Task: estimate the DFT-PBEsol result for orthorhombic Cu2GeSTe2 [Imm2].
Answer: bulk modulus K 64 GPa

Q: What does MACE-MPA-0 (machine-learned potential) give for rhombohedral ZnAl2HfO6 [R3]?
A: The bulk modulus K is 171 GPa.

Task: estimate the DFT-PBEsol result for monoclinic KRbLaSbSe4 [P2/m].
Answer: bulk modulus K 36 GPa

Q: What does PET-OMAD-S (machine-learned potential) give for Pt2SiGe [Pmc21]?
A: The bulk modulus K is 173 GPa.

Q: What does optB88-vdW give for cubic TiMnRhPb [F-43m]?
A: The bulk modulus K is 169 GPa.

Task: estimate the PET-MAD-S 1.6 (machine-learned potential) result for orthorhombic YSc6AlN8 [Cmmm].
Answer: bulk modulus K 193 GPa

Q: What does PET-MAD-S 1.6 (machine-learned potential) give for monoclinic Cu2HgSiSe3S [Cm]?
A: The bulk modulus K is 64 GPa.

Task: estimate the DFT-PBEsol result for monoclinic InGaAl4N5As [Cm].
Answer: bulk modulus K 147 GPa

Task: estimate the DFT-PBEsol result for tetragonal Ga4AlSb5 [I-4].
Answer: bulk modulus K 52 GPa

Task: estimate the DFT (LDA) result for cubic HfZn3 [Pm-3m].
Answer: bulk modulus K 127 GPa

Task: estimate the DFT-HSE06 result for orthorhombic Zr4IrCu [Cmmm].
Answer: bulk modulus K 139 GPa

Task: estimate the DFT-PBEsol result for hexagonal CsKLa2O4 [P-6m2].
Answer: bulk modulus K 71 GPa

Task: estimate the MACE-MPA-0+D3(BJ) (machine-learned potential) result for trigonal Zr2S3Se [P-3m1].
Answer: bulk modulus K 40 GPa

Task: estimate the PET-OMat-S (machine-learned potential) result for monoclinic Ta2Ru2IrCo3 [C2/m].
Answer: bulk modulus K 248 GPa

Q: What does rVV10 give for monoclinic Bi4SSeTe4 [Cm]?
A: The bulk modulus K is 36 GPa.

Q: What does DFT-PBEsol give for TaCuCo4 [F-43m]?
A: The bulk modulus K is 243 GPa.

Q: What does DFT-PBEsol give for trigonal Hg3Al3S3I2Br [P31m]?
A: The bulk modulus K is 19 GPa.

Task: estimate the DFT-PBEsol result for cubic Sr3AsBr3 [Pm-3m].
Answer: bulk modulus K 33 GPa

Task: estimate the DFT-r2SCAN result for monoclinic AlInNb2O8 [Cm].
Answer: bulk modulus K 177 GPa

Q: What does DFT-PBEsol give for hexagonal Fe3MgSn2 [P6/mmm]?
A: The bulk modulus K is 112 GPa.

Task: estimate the SevenNet-l3i5 (machine-learned potential) result for tetragonal GaAl4N5 [I4/m].
Answer: bulk modulus K 256 GPa

Task: estimate the DFT-PBEsol result for tetragonal Au5SiSb [P4/mmm].
Answer: bulk modulus K 135 GPa

Q: What does EAM (force field) give for tetragonal CoPt2Cu [P4/mmm]?
A: The bulk modulus K is 214 GPa.

Q: What does DFT-PBEsol give for Ti8CO [Fm-3m]?
A: The bulk modulus K is 160 GPa.